DFT results

K2MoCl4F2 (No. 2) / r2SCAN+U shifted to the HSE06 gap / calculated energy difference ΔE (absorption onset minus band gap): 0.03 eV / direct-transition absorption onset at α = 10 × 10⁴ cm⁻¹: 4.02 eV / linear absorption coefficient (direct transitions, 589 nm): 1.6 per μm / ideal solar cell efficiency for a 0.5 μm thick absorber with direct absorption only: 11.8 %
Sr2PtBr8 (C2/m) / r2SCAN+rVV10 shifted to the HSE06 gap / calculated energy difference ΔE (absorption onset minus band gap): 0.24 eV / direct-transition absorption onset at α = 10 × 10⁴ cm⁻¹: 2.72 eV / linear absorption coefficient (direct transitions, 589 nm): 0.00 per μm / ideal solar cell efficiency for a 0.5 μm thick absorber with direct absorption only: 12.6 %
La2PtO4 (No. 64) / r2SCAN shifted to the HSE06 gap / calculated energy difference ΔE (absorption onset minus band gap): 0.70 eV / direct-transition absorption onset at α = 10 × 10⁴ cm⁻¹: 2.68 eV / linear absorption coefficient (direct transitions, 589 nm): 0.014 per μm / ideal solar cell efficiency for a 0.5 μm thick absorber with direct absorption only: 7.3 %
CoAl2Cr3S8 (R3m) / r2SCAN shifted to the HSE06 gap / calculated energy difference ΔE (absorption onset minus band gap): 0.05 eV / direct-transition absorption onset at α = 10 × 10⁴ cm⁻¹: 1.70 eV / linear absorption coefficient (direct transitions, 589 nm): 18 per μm / ideal solar cell efficiency for a 0.5 μm thick absorber with direct absorption only: 31.4 %